Simulation summary

Task: estimate the r²SCAN+rVV10 result for an unsupported 6-cation-layer Hf0.5Zr0.5O2 (010) slab cleaved from the centrosymmetric orthorhombic Pbcn phase (indices based on a 4.9 × 5.7 × 5.2 Å unit cell, layered Hf/Zr ordering, bare surfaces) (remark: not checked against measurements).
Answer: mean bond length of O bound to 2 cations (at the face with the lower vacuum level) 2.02 Å, mean Bader charge of O bound to 2 cations (at the face with the lower vacuum level) -1.27 e, mean bond length of O bound to 3 cations (at the face with the lower vacuum level) 2.08 Å and mean Bader charge of O bound to 3 cations (at the face with the lower vacuum level) -1.32 e

Q: What does r²SCAN+rVV10 give for an unsupported 3-cation-layer HfO2 (210) slab cleaved from the antipolar Pbca phase (indexing cell: 10.0 × 5.2 × 5.0 Å, adsorbates: none) (remark: not checked against measurements; it may have no barrier to the lower form; only metastable)?
A: The mean bond length of O bound to 2 cations (at the face with the higher vacuum level) is 2.01 Å, the mean Bader charge of O bound to 2 cations (at the face with the higher vacuum level) is -1.28 e, the mean bond length of O bound to 3 cations (at the face with the higher vacuum level) is 2.17 Å and the mean Bader charge of O bound to 3 cations (at the face with the higher vacuum level) is -1.33 e.

Q: What does r²SCAN+rVV10 give for an m-ZrO2 (110) slab in vacuum (P21/c, 8 cation layers) (-1.5% equibiaxial strain, adsorbate-free) (remark: not checked against measurements)?
A: The mean bond length of O bound to 2 cations (at the surface) is 1.98 Å, the mean Bader charge of O bound to 2 cations (at the surface) is -1.25 e, the mean bond length of O bound to 3 cations (at the surface) is 2.10 Å and the mean Bader charge of O bound to 3 cations (at the surface) is -1.31 e.